Simulation summary

compound  symmetry  case  method  remark  result
wurtzite AlN  P63mc  Hf on Al's site next to Hf on Al's site, charge +1, spin 1/2, about Cs symmetry, nucleus: Al with 4 N at 1.88 to 1.89 Å, 3.19 Å from the atom with the most spin, mean of 2 alike  PBEsol on HSE06 geometries  -  quadrupole coupling eQVzz/h of ²⁷Al 2.58 MHz; net spin on the atom (in its Voronoi cell) 0.005 electrons
corundum (Al2O3)  -  complex of a Ga-for-Al substitution and a Zn-for-Al substitution (Ga_{Al}–Zn_{Al}), charge +1, spin 1, about C1 symmetry, nucleus: Al with 6 O at 1.83 to 1.99 Å, 1.89 Å from the atom with the most spin  HSE06 hybrid DFT  HSE06, which gave the structure, may spread the hole too far  quadrupole coupling eQVzz/h of ²⁷Al -2.60 MHz; field-gradient asymmetry η 0.20; net spin on the atom (in its Voronoi cell) -0.007 electrons; net s spin on the atom (in its PAW sphere) -0.003 electrons; net p spin on the atom (in its PAW sphere) -0.004 electrons; net d spin on the atom (in its PAW sphere) -0.001 electrons